First-principles data

Formula  Symmetry  Case  Theory  Remark  Formation energy relative to that of P's most stable site (extreme Co-rich limit, where a native defect costs no energy) [eV]  Formation energy relative to that of P's most stable site (extreme Si-rich limit, where a native defect costs no energy) [eV]  Formation energy relative to that of P's most stable site (chemical potentials midway between their two extremes) [eV]
CoSi2  Fm-3m, #225  added P atom, having replaced one Co by kick-out, that Co pushed off its site  PBEsol  not checked against measurements; a host atom left its site as it relaxed; probably only metastable against splitting into two defects  1.23  1.20  1.02